[transition-state theory on rev-vdW-DF2//r2SCAN+rVV10] amorphous HfO2 surface with an OH density of 6.7 nm⁻², HfCl4 adsorbed on a full inhibitor layer of HCOOH (bound by HCOOH + OH* → CHO2* + H2O; 6.7 per nm²), 1.19 nm² cell, gas at 10 Pa (remark: not checked against measurements; one patch of a glass that a learned potential made; with estimated vibrations): log10 of the equilibrium fractional coverage by the intact molecule, ignoring reactions (250 °C) = -5.6